First-principles data

RbKSrH4 in I4mm, tetragonal; r²SCAN+rVV10; hole effective mass m_h* in the (001) plane 4.6 m_e; effective hole mass along the crystallographic c axis 1.5 m_e
ErTl in Pm-3m, cubic; r²SCAN; second-order elastic constant C11 74.2 GPa; second-order elastic constant C12 58.6 GPa; second-order elastic constant C44 34.5 GPa
Ti2MoNi in Fm-3m, cubic; r²SCAN; average Bader volume of Ti 10.1 Å^3; average Bader volume of Mo 20.6 Å^3; average Bader volume of Ni 16.6 Å^3
Cu2ZnO4 in P3m1, trigonal; r²SCAN; atomic volume 10.1 Å³ per atom